First-principles data

gas-phase electron-impact dissociative ionization e + MoF$_{5}$(SH) → MoF$_{5}$⁺ + SH + 2e
functional: PBE0-D3(BJ)//ωB97X-D3(BJ)
remark: not checked against measurements
thermochemical threshold E$_{th}$(0 K): 11.33 eV

gas-phase ion-pair formation e⁻ + HfCl4(SMe2) → HfCl4⁻ + Me2S⁺ + e⁻
functional: r2SCAN-D4//ωB97X-D3(BJ)
remark: not checked against measurements
thermochemical threshold E$_{th}$(0 K): 8.02 eV

the gas-phase ion-pair formation e⁻ + SnMe3(SiMe3) → SnMe3⁻ + SiMe3⁺ + e⁻
functional: B2GP-PLYP-D3(BJ)//ωB97X-D3(BJ)
remark: not checked against measurements
thermochemical threshold E$_{th}$(0 K): 7.58 eV

gas-phase electron-impact dissociative ionization e + W(CO)$_{3}$(NH$_{3}$) → W(CO)$_{3}$⁺ + NH$_{3}$ + 2e
functional: r2SCAN-D4//ωB97X-D3(BJ)
remark: not checked against measurements
thermochemical threshold E$_{th}$(0 K): 9.82 eV

gas-phase dissociative electron attachment e⁻ + Si(vinyl)Cl2 → Si(vinyl)Cl + Cl⁻
functional: B2GP-PLYP-D3(BJ)//ωB97X-D3(BJ)
remark: not checked against measurements
thermochemical threshold E$_{th}$(0 K): -0.28 eV

electron-impact ion-pair formation from gas-phase Ir(CO)$_{2}$(NO) producing Ir(CO)(NO)⁻ and CO⁺
functional: r2SCAN-D4//ωB97X-D3(BJ)
remark: not checked against measurements
thermochemical threshold E$_{th}$(0 K): 14.02 eV

formation of the loosely bound complex SnCl(NH$_{3}$)⁻ and a free Cl atom by DEA to SnCl$_{2}$(NH$_{3}$) in the gas phase
functional: r2SCAN-D4//ωB97X-D3(BJ)
remark: not checked against measurements
thermochemical threshold E$_{th}$(0 K): 3.21 eV

gas-phase dissociative electron attachment e⁻ + iPrOH → OiPr⁻ + H, parent molecule: isopropanol
functional: B2GP-PLYP-D3(BJ)//ωB97X-D3(BJ)
remark: not checked against measurements
thermochemical threshold E$_{th}$(0 K): 2.62 eV